Calculated properties

orthorhombic TiZrO4 (P21212), Zn_i defect by the study of a defect (r2SCAN, against HSE06's band edges, with one trapped carrier's self-interaction removed) → formation energy of the defect with the Fermi level at mid-gap, under growth conditions that favour it -1.25 eV, midgap interstitial formation energy E_form relative to the elemental phase -1.25 eV
Ca3SbBO3 (P63/mmc), interstitial N by the study of a defect (r2SCAN, against HSE06's band edges) → formation energy of the defect with the Fermi level at mid-gap, under growth conditions that favour it 2.41 eV, midgap interstitial formation energy E_form relative to the elemental phase 1.15 eV
rhombohedral CdHgSeS (R3m), Li_i defect by the study of a defect (r2SCAN, against HSE06's band edges) → formation energy of the defect with the Fermi level at mid-gap, under growth conditions that favour it -0.04 eV, midgap interstitial formation energy E_form relative to the elemental phase -2.00 eV
rhombohedral Bi3SbTe6 (R-3m), Fe_i defect by the study of a defect (r2SCAN+rVV10, against HSE06's band edges) → formation energy of the defect with the Fermi level at mid-gap, under growth conditions that favour it 1.18 eV, midgap interstitial formation energy E_form relative to the elemental phase 1.18 eV
cation-ordered orthorhombic TiZnN2, titanium-site vanadium by the study of a defect (r2SCAN, against HSE06's band edges) → formation energy of the defect with the Fermi level at mid-gap, under growth conditions that favour it 0.02 eV
zircon-type VLaO4, Na_La defect by the study of a defect (r2SCAN, against HSE06's band edges, with one trapped carrier's self-interaction removed) → formation energy of the defect with the Fermi level at mid-gap, under growth conditions that favour it 2.21 eV
rhombohedral AlLaO3 (R-3c), Cu_i defect by the study of a defect (r2SCAN, against HSE06's band edges) → formation energy of the defect with the Fermi level at mid-gap, under growth conditions that favour it 5.49 eV, E_f(Cu_i) at E_F = E_VBM + E_g/2 with μ_Cu at its elemental value 5.49 eV
BeSnAsP (Cc), Ti on Sn's site by the study of a defect (r2SCAN, against HSE06's band edges) → formation energy of the defect with the Fermi level at mid-gap, under growth conditions that favour it 1.80 eV
Aurivillius-phase SrBi2Ta2O9 (Cmc21), Mg on Bi's site by the study of a defect (r2SCAN, against HSE06's band edges) → formation energy of the defect with the Fermi level at mid-gap, under growth conditions that favour it 1.36 eV
cubic Sr3B2N4 (Pm-3m), H_i defect by the study of a defect (r2SCAN+rVV10, against HSE06's band edges) → formation energy of the defect with the Fermi level at mid-gap, under growth conditions that favour it 0.54 eV
orthorhombic Sb4Se3S3 (Pmc21), Sn_Sb defect by the study of a defect (r2SCAN+rVV10, against HSE06's band edges) → formation energy of the defect with the Fermi level at mid-gap, under growth conditions that favour it 0.42 eV
monoclinic MgCu2SiSe3S (Cm), As_Si defect by the study of a defect (r2SCAN, against HSE06's band edges) → formation energy of the defect with the Fermi level at mid-gap, under growth conditions that favour it 1.60 eV
orthorhombic Cd2GeAs4 (Pnma), Cl_i defect by the study of a defect (r2SCAN, against HSE06's band edges) → formation energy of the defect with the Fermi level at mid-gap, under growth conditions that favour it 2.00 eV, midgap interstitial formation energy E_form relative to the elemental phase 0.13 eV
tetragonal HgCuAgSiSe4 (I-4), Na_Hg defect by the study of a defect (r2SCAN, against HSE06's band edges) → formation energy of the defect with the Fermi level at mid-gap, under growth conditions that favour it 0.48 eV
orthorhombic Ta2Ba2O7 (Cmcm), Sn_Ta defect by the study of a defect (r2SCAN, against HSE06's band edges) → formation energy of the defect with the Fermi level at mid-gap, under growth conditions that favour it 1.25 eV
orthorhombic In4As3P (Pmm2), Cl_i defect by the study of a defect (r2SCAN+rVV10, against HSE06's band edges) → formation energy of the defect with the Fermi level at mid-gap, under growth conditions that favour it 2.25 eV, midgap interstitial formation energy E_form relative to the elemental phase 0.54 eV